compound; case; method; remark; smallest bond length d(Ru–Al) [Å]; longest Ru-Al bond distance [Å]; minimum Ru–Ru bond length [Å]; largest bond length d(Ru–Ru) [Å]; substrate–adsorbate bond distance d(Ru–C) [Å]; substrate–adsorbate bond distance d(Ru–Al) [Å]
bare RuAl(110); "surface Ru atom (bonded to 6 Al and 4 Ru, and to C and Al of the adsorbate; 0.2 Å above the adsorbate-free surface's top heavy atom) beside reacted AlHMe2 (split into C2H6Al (on Ru) and H (on Ru)), coverage 1.00 per nm²"; r2SCAN+rVV10; other products may be lower; 2.58; 2.73; 2.97; 3.10; 2.31; 2.45